Al1 In1 Sr1 Zn2 [I4mm]
functional: r2SCAN
nearest neighbours (Zn–Al): 2.58 Å
nearest neighbours (Zn–In): 2.74 Å
nearest neighbours (Sr–In): 3.46 Å

Ba1 O8 V2 Zn2 [R-3]
functional: r2SCAN
nearest neighbours (V–O): 1.66 Å
nearest neighbours (Zn–O): 2.06 Å
nearest neighbours (Ba–O): 2.95 Å

Au1 Pu1 Rb1 Se3 [Cmcm]
functional: r2SCAN+rVV10
nearest neighbours (Au–Se): 2.54 Å
nearest neighbours (Pu–Se): 2.85 Å
nearest neighbours (Rb–Se): 3.43 Å

K2MnSn3O8 [R3m]
functional: r2SCAN+U
nearest neighbours (Sn–O): 2.07 Å
nearest neighbours (Mn–O): 2.10 Å
nearest neighbours (K–O): 2.58 Å

C2H6BF4N5 [P-1]
functional: r2SCAN+rVV10
nearest neighbours (H–N): 1.01 Å
nearest neighbours (C–N): 1.31 Å
nearest neighbours (B–F): 1.40 Å

Br4 F2 Np1 Rb2 [C2/m]
functional: r2SCAN+U
nearest neighbours (Np–F): 2.09 Å
nearest neighbours (Np–Br): 2.81 Å
nearest neighbours (Rb–F): 2.93 Å

In3 Ni8 Sc1 [P3m1]
functional: r2SCAN
nearest neighbours (Ni–Ni): 2.41 Å
nearest neighbours (Ni–In): 2.80 Å
nearest neighbours (Sc–Ni): 2.82 Å

Fe4 Ru1 Ti5 [P4/mmm]
functional: r2SCAN
nearest neighbours (Ti–Fe): 2.56 Å
nearest neighbours (Ti–Ru): 2.61 Å

Mg1 Pd9 Zn2 [P4/mmm]
functional: r2SCAN
nearest neighbours (Pd–Pd): 2.73 Å
nearest neighbours (Pd–Zn): 2.73 Å
nearest neighbours (Mg–Pd): 2.75 Å

Ca1 Rh2 [P6_3/mmc]
functional: r2SCAN
nearest neighbours (Rh–Rh): 2.60 Å
nearest neighbours (Ca–Rh): 3.08 Å

Ba1 Cd4 Sr2 [Immm]
functional: r2SCAN
nearest neighbours (Cd–Cd): 2.93 Å
nearest neighbours (Sr–Cd): 3.42 Å
nearest neighbours (Ba–Cd): 3.67 Å

B2 Ba3 Pt6 Rh1 [R-3m]
functional: r2SCAN
nearest neighbours (Pt–B): 2.19 Å
nearest neighbours (Rh–Pt): 2.93 Å
nearest neighbours (Ba–Pt): 3.21 Å
nearest neighbours (Ba–Rh): 3.32 Å

Fe1 Pd7 [I4/mmm]
functional: r2SCAN
nearest neighbours (Fe–Pd): 2.70 Å
nearest neighbours (Pd–Pd): 2.70 Å

Rb2AgVTe4 [Fddd]
functional: r2SCAN+rVV10
nearest neighbours (V–Te): 2.52 Å
nearest neighbours (Ag–Te): 2.76 Å
nearest neighbours (Rb–Te): 3.63 Å

Au1 Cu1 Mg3 Rh1 Y3 [P-6]
functional: r2SCAN
nearest neighbours (Mg–Cu): 2.68 Å
nearest neighbours (Mg–Au): 2.91 Å
nearest neighbours (Y–Rh): 2.92 Å

C10H11N3OS [P-1]
functional: r2SCAN+rVV10
nearest neighbours (C–H): 1.08 Å
nearest neighbours (C–N): 1.30 Å
nearest neighbours (C–O): 1.35 Å
nearest neighbours (C–S): 1.65 Å

Fe2 Sc2 Ta1 [Cmmm]
functional: r2SCAN
nearest neighbours (Ta–Fe): 2.60 Å
nearest neighbours (Sc–Fe): 2.71 Å

Bi1 Pd9 Zr2 [P4/mmm]
functional: r2SCAN
nearest neighbours (Zr–Pd): 2.79 Å
nearest neighbours (Pd–Pd): 2.80 Å
nearest neighbours (Pd–Bi): 2.84 Å

Al1 Fe2 O4 [P4_122]
functional: r2SCAN+U
nearest neighbours (Al–O): 1.91 Å
nearest neighbours (Fe–O): 2.00 Å

Ag1 Mn1 S2 [C2/m]
functional: r2SCAN
nearest neighbours (Mn–S): 2.36 Å
nearest neighbours (Ag–S): 2.37 Å

Ge1 La2 Ni1 Pt6 [C2/m]
functional: r2SCAN
nearest neighbours (Pt–Ge): 2.48 Å
nearest neighbours (Ni–Pt): 2.49 Å
nearest neighbours (La–Pt): 3.11 Å

C3H4ON2S [P-1]
functional: r2SCAN+rVV10
nearest neighbours (H–N): 1.03 Å
nearest neighbours (C–H): 1.09 Å
nearest neighbours (C–O): 1.22 Å
nearest neighbours (C–N): 1.34 Å
nearest neighbours (C–S): 1.66 Å

Ge2 In3 La2 [C2/m]
functional: r2SCAN
nearest neighbours (Ge–Ge): 2.48 Å
nearest neighbours (In–Ge): 2.93 Å
nearest neighbours (La–Ge): 3.15 Å

La3P2S [P-3m1]
functional: r2SCAN+rVV10
nearest neighbours (La–P): 2.94 Å
nearest neighbours (La–S): 3.02 Å